According to rev-vdW-DF2, a (11-20)-oriented surface of Ti2C [P-3m1, No. 164] (9.1 Å thick) (remark: doubtful: it includes the strain energy of another functional's geometry) has a specific surface energy of 2.82 J m-2.
According to HSE12, a (100)-oriented surface of SrCo2Ga5 [Immm, No. 71] (4.0 Å thick) (remark: doubtful: it includes the strain energy of another functional's geometry) has a specific surface energy of 1.16 J m-2.
At the DFT-PBEsol level, a (10-10)-oriented surface of NbV2 [P63/mmc, No. 194] (13.1 Å thick) shows a specific surface energy of 2.81 J m-2.
At the DFT-PBEsol level, a (110)-oriented surface of La3GaO [P4/mmm, No. 123] (8.0 Å thick) shows a specific surface energy of 0.75 J m-2.
According to DFT (r2SCAN), the (111) surface of Pd3Ag [Pm-3m] (6.8 Å film) has a specific surface energy of 1.39 J m-2.
At the hybrid DFT (HSE06) level, a (110)-oriented surface of VFeGa [I4mm, No. 107] (18.1 Å thick) (remark: doubtful: it includes the strain energy of another functional's geometry) shows a specific surface energy of 1.94 J m-2.
According to DFT (r2SCAN), a (10-11)-oriented surface of hexagonal ZrO (10.4 Å thick) has a specific surface energy of 1.68 J m-2.
According to DFT-PBEsol, the (10-10) surface of Be3ZnCd2Se3Te3 [P31m] (18.3 Å film) has a specific surface energy of 0.34 J m-2.